clean Co(0001), C atom (bonded to 3 H, and to 2 Co of the surface) of intact adsorbed AlMe2Cl, surface coverage 1.19 nm⁻² by r2SCAN+rVV10 (remark: partly dissociated, with a bond stretched by over 18%; at best metastable, as a reacted form is lower) -> shortest C–H bond 1.10 Å, largest bonded C–H distance 1.14 Å, shortest C(adsorbate)–Co(surface) bond length 2.11 Å, d_max(C–Co_surf) 2.30 Å, z − z(top heavy atom of the adsorbate-free surface) 1.9 Å